tetragonal Cu2PdPt (#123) by r2SCAN -> Pd–Cu nearest-neighbor distance 2.58 Å, Pt–Cu nearest-neighbor distance 2.59 Å
hexagonal CaGa2Pd4Y (#187) by r2SCAN -> Pd–Ga nearest-neighbor distance 2.60 Å, Y–Pd nearest-neighbor distance 2.92 Å, Ca–Pd nearest-neighbor distance 3.03 Å
Sr2Pd4AlSn3 (P-4m2) by r2SCAN -> Pd–Al nearest-neighbor distance 2.64 Å, Pd–Sn nearest-neighbor distance 2.64 Å, Sr–Sn nearest-neighbor distance 3.48 Å
orthorhombic Mo2PSi (#44) by r2SCAN -> Mo–P nearest-neighbor distance 2.45 Å, Mo–Si nearest-neighbor distance 2.48 Å
NaLi4I5 (I4/mmm) by r²SCAN+rVV10 -> Li–I nearest-neighbor distance 2.93 Å, Na–I nearest-neighbor distance 3.04 Å
rhombohedral Mg2O6RuZn (#146) by r2SCAN -> Ru–O nearest-neighbor distance 1.88 Å, Zn–O nearest-neighbor distance 1.96 Å, Mg–O nearest-neighbor distance 2.00 Å
Sr2ScPaS6 (P21/c) by r²SCAN+rVV10 -> Sc–S nearest-neighbor distance 2.56 Å, Pa–S nearest-neighbor distance 2.62 Å, Sr–S nearest-neighbor distance 2.97 Å
monoclinic Ba2EuO6Pa (#14) by r2SCAN -> Pa–O nearest-neighbor distance 2.18 Å, Eu–O nearest-neighbor distance 2.32 Å, Ba–O nearest-neighbor distance 2.69 Å
tetragonal Ga5InMg8 (#82) by r2SCAN -> Mg–Ga nearest-neighbor distance 2.71 Å, Mg–In nearest-neighbor distance 2.86 Å
rhombohedral As3La8SSe4 (#166) by r²SCAN+rVV10 -> La–S nearest-neighbor distance 2.99 Å, La–As nearest-neighbor distance 3.01 Å, La–Se nearest-neighbor distance 3.08 Å
orthorhombic GeNb (#63) by r2SCAN -> Nb–Ge nearest-neighbor distance 2.63 Å
rhombohedral HfK2O12Te3 (#166) by r2SCAN -> Te–O nearest-neighbor distance 1.87 Å, Hf–O nearest-neighbor distance 2.05 Å, K–O nearest-neighbor distance 3.10 Å